- α-cristobalite SiO2(101) with 4.9 single silanols per nm², reaction O-SiHMe2* + H2O → O-SiMe2(OH)* + H2 (co-reactant's ligand exchange; following O-H* + SiH2Me2 → O-SiHMe2* + H2; the grafted Si is bonded to one O of the surface), 1.63 nm² cell: RPBE//r²SCAN+rVV10 (remark: r2SCAN+rVV10 missed its lab check on barriers) activation barrier (from the adsorbed state) 1.63 eV, transition-state energy (relative to the separated reactants) 1.36 eV, reverse barrier (from the adsorbed products) 2.43 eV